First-principles data

Compound & System & Functional & Remark & Segregation energy from a substitutional site in bulk Ir (negative if bound) (most stable site) [eV] \\
\hline
Th segregated at the Σ3 (111)[11̄0] symmetric tilt grain boundary in fcc Ir & areal solute density 1/0.77 nm⁻² & RPBE & the same calculation in r2SCAN missed its lab check & -0.18 \\